Na3CoO2 [P42/mnm], (100) surface, 4.6 Å film by DFT (r2SCAN) → EA 1.3 eV
Li2SeI6 [R-3, No. 148], two-dimensional structure, number of layers: 3 by MS0 → EA 4.5 eV
IrF4 [Fdd2], (100) surface, 11.7 Å film by DFT (r2SCAN) → EA 7.1 eV
(11-20)-oriented NaTl2CrCl6 surface [P-3m1, No. 164], 13.8-Å-thick slab by HISS → EA 3.8 eV
MgBiS2Br, (100) slab, approximately 13 Å thick, indexed in the ordered unit cell, with In on the outermost Bi sites by DFT (r2SCAN) → EA 3.6 eV
(10-10)-oriented Pb5SnS4Se2 surface [P-3m1, No. 164], 10.9-Å-thick slab by hybrid DFT (HSE06) → EA 3.8 eV
ScBi2AlO6 [P21/c], (010) surface, 8.4 Å film by DFT (r2SCAN) → EA 3.0 eV
HgNO3I [Pnma, No. 62], two-dimensional structure, number of layers: 2 by PBEsol+D3(BJ) → EA 4.3 eV
(11-20)-oriented SrCu2Se2 surface [P-3m1, No. 164], 4.1-Å-thick slab by r²SCAN+D3(BJ) → EA 2.3 eV
(110)-oriented Rb2Te5 surface [C2/m, No. 12], 13.5-Å-thick slab by optB88-vdW → EA 2.9 eV
(110)-oriented Ag2PbBr4 surface [C2/m, No. 12], 12.7-Å-thick slab by DFT (r2SCAN) → EA 3.5 eV
(100)-oriented ScSeS surface [P2_1, No. 4], 7.4-Å-thick slab by DFT (r2SCAN) (remark: doubtful: the cells may differ in a second way, such as a distortion that only some of them made, so their differences needn't come from the stated change) → EA 3.7 eV